DFT results

- rhombohedral GeTe (11-20), 8.4 Å film: hybrid DFT (HSE06) CBM depth below vacuum 3.92 eV; vs experiment: GeTe (R3m): electron affinity 4.2 eV (2e+20 carriers per cm³, from Al-Al2O3-GeTe junction, tunnelling)
- Al3GaPAs3 (010) [Cm], 10.0 Å film: DFT (PBE) CBM depth below vacuum 4.44 eV
- Mg4PBr5 [P-62m], (10-10) surface, 20.4 Å film: PBE+D3(BJ) CBM depth below vacuum 3.35 eV
- AlInPSb (11-20) [R3m], 4.3 Å film: PBEsol+D3(BJ) CBM depth below vacuum 3.54 eV
- Bi3SbTe6 [Pm], sheet, 2 layers: r²SCAN+rVV10 (remark: doubtful) CBM depth below vacuum 4.43 eV
- rhombohedral MoS2, nanosheet, 4 layers: r²SCAN+rVV10 (remark: doubtful) CBM depth below vacuum 4.28 eV; vs experiment: MoS2 (P63/mmc): electron affinity 4 eV
- hexagonal Rb3Sb (0001), 11.1 Å film: revPBE+D3(BJ) CBM depth below vacuum 1.60 eV; vs experiment: Rb3Sb (cubic): electron affinity 1.2 eV (p-type)
- In5GaSe6, sheet: DFT (r2SCAN) (remark: doubtful) CBM depth below vacuum 4.42 eV